scheelite-type YVO4 (I41/a), Te substituting for Y, 1 in 4 / r2SCAN+D3(BJ)-ATM / net magnetic moment of the simulation cell (spin only) 1 Bohr magnetons / largest on-site spin moment 0.759 Bohr magnetons
Mg2ZnS2Se (Cmc21), Bi substituting for Zn, 1 in 8 / DFT (LDA) / computed max. energy gap near EF 1.619 eV / computed electronic gap between occupied and empty levels 0.142 eV
Y2Ga6As7N (Amm2, #38) / PET-MAD-S 1.6 (machine-learned potential) / maximum zone-centre phonon frequency ω_max of the modelled cell 586.1 cm^-1
K2Ni4Te3Se (Amm2) / DFT (LDA) (remark: doubtful: it includes the strain energy of another functional's geometry) / formation energy -0.44 eV atom⁻¹
Sc3PdGe3 (100) surface (C2/m, #12), thickness t = 9.5 Å / DFT-HSE06 / density of states within about 0.2 eV of the Fermi energy 0.463 states/eV per atom
TiCrIrZn (F-43m), (110) surface, 10.7 Å film / TM (remark: doubtful: it includes the strain energy of another functional's geometry) / surface energy σ 2.76 J/m²
In4N3P (P3m1, #156), Ga-on-In substitution (Ga(In)) (site 2 of 4), 1 out of 16 / MACE-MPA-0 (machine-learned potential) / substitution energy E_sub -0.29 eV
Sc3Ru2Ir (110) surface (P4/mmm, #123), thickness t = 9.0 Å / DFT-r2SCAN / work function Φ 4.10 eV
BeHgZn2S4 (R3m, #160) / vdW-DF2 (remark: doubtful: it includes the strain energy of another functional's geometry) / formation energy -0.69 eV atom⁻¹
Ga2SbBi (P-4m2), P substituting for Bi, 1 in 8 / HSEsol / computed max. energy gap near EF 0.224 eV / computed electronic gap between occupied and empty levels 0.224 eV
TiVWFe5Co4 (P1, #1) / DFT-PBEsol / V/N 11.0 Å^3/atom
Cs2TcBr4I2 (I4/mmm), (101) surface, 12.4 Å film / MS-PBEl / work function Φ 5.04 eV